DFT results

According to B3LYP-D4/C-PCM with no outer waters, [In(H3SiO4)(OH)(H2O)4]+ in water (octahedral, singlet, ligand bound by 1 O, protonated at O ×3; ligand, in any protonation state: silicate) has a bond length from In to the ligand's O of 2.083 Å, a bond length from In to hydroxide of 2.049 Å, a shortest bond length from In to water of 2.273 Å and a longest bond length from In to water of 2.296 Å.